Calculated properties

Crystal; Method; Remark; log₁₀ of the rate coefficient in cm³ molecule⁻¹ s⁻¹ at 100 °C in the high-pressure limit; log₁₀ of the rate coefficient in cm³ molecule⁻¹ s⁻¹ at 200 °C in the high-pressure limit; log₁₀ of the rate coefficient in cm³ molecule⁻¹ s⁻¹ at 300 °C in the high-pressure limit; log₁₀ of the rate coefficient in cm³ molecule⁻¹ s⁻¹ at 400 °C in the high-pressure limit
metathesis reaction InHCl2 + SiH4 → InH2Cl + SiH3Cl in the gas phase; transition-state theory with Eckart tunneling on CCSD(T)//ωB97X-D3(BJ); "not checked against measurements; its basis overbinds saddles with such heavy atoms, so the barrier is probably too low"; -24.7; -22.3; -20.6; -19.5